Simulation summary

Task: estimate the r2SCAN result for Li2ZnCl4 [Fd-3m].
Answer: isochoric specific heat at 298 K 0.732 J/(g K)

Q: What does r2SCAN give for wurtzite GaAs [P63mc]?
A: The isochoric specific heat at 298 K is 0.321 J/(g K).

Q: What does r2SCAN+rVV10 give for Nb2O5 (niobium(V) oxide) [P21/m]?
A: The isochoric specific heat at 298 K is 0.486 J/(g K).

Task: estimate the r2SCAN result for beta-lutetium pyrosilicate.
Answer: isochoric specific heat at 298 K 0.361 J/(g K)

Task: estimate the r2SCAN result for Bi2B8O15 [P21].
Answer: isochoric specific heat at 298 K 0.458 J/(g K)

Task: estimate the r2SCAN result for Zn4SeS3 [P-43m].
Answer: isochoric specific heat at 298 K 0.418 J/(g K)

Q: What does r2SCAN+U give for BaMoO3 [C2221]?
A: The isochoric specific heat at 298 K is 0.363 J/(g K).

Task: estimate the r2SCAN+rVV10 result for BaSrCa2Sb2O [I4mm].
Answer: isochoric specific heat at 298 K 0.293 J/(g K)

Task: estimate the r2SCAN result for NdSF [P4/nmm].
Answer: isochoric specific heat at 298 K 0.348 J/(g K)

Task: estimate the r2SCAN result for Cu3NbSeS3 [R3m].
Answer: isochoric specific heat at 298 K 0.396 J/(g K)

Q: What does r2SCAN+rVV10 give for Zn3Al2Te6 [R3]?
A: The isochoric specific heat at 298 K is 0.256 J/(g K).

Q: What does r2SCAN+U give for CsFe2F6 [Pnma]?
A: The isochoric specific heat at 298 K is 0.543 J/(g K).

Q: What does r2SCAN+U give for NiSeO3 (nickel selenite) [Pnma]?
A: The isochoric specific heat at 298 K is 0.513 J/(g K).

Task: estimate the r2SCAN+U result for ZnNi4O5 [C2/m].
Answer: isochoric specific heat at 298 K 0.535 J/(g K)

Q: What does r2SCAN give for Zn2SeS [R3m]?
A: The isochoric specific heat at 298 K is 0.382 J/(g K).

Task: estimate the r2SCAN+rVV10 result for Cs2CdBr4 [Pnma].
Answer: isochoric specific heat at 298 K 0.246 J/(g K)

Task: estimate the r2SCAN result for Y2O(CN2)2 [C2/c].
Answer: isochoric specific heat at 298 K 0.554 J/(g K)

Task: estimate the r2SCAN result for SrSnSiO5 [C2/c].
Answer: isochoric specific heat at 298 K 0.452 J/(g K)

Task: estimate the r2SCAN result for Sm3MnGaS7 [P63].
Answer: isochoric specific heat at 298 K 0.344 J/(g K)

Q: What does r2SCAN+U+rVV10 give for vivianite (Fe3(PO4)2·8H2O)?
A: The isochoric specific heat at 298 K is 0.953 J/(g K).

Q: What does r2SCAN+rVV10 give for Cs2UO2Cl4 (dicesium uranyl tetrachloride) [C2/m]?
A: The isochoric specific heat at 298 K is 0.301 J/(g K).

Q: What does r2SCAN give for CsNa3Li12Ge4O16 [I4/m]?
A: The isochoric specific heat at 298 K is 0.808 J/(g K).

Q: What does r2SCAN+rVV10 give for Sr4SeS3 [P4/mmm]?
A: The isochoric specific heat at 298 K is 0.361 J/(g K).

Q: What does r2SCAN+U give for sigma-nickel(II) pyrophosphate [P21/c]?
A: The isochoric specific heat at 298 K is 0.614 J/(g K).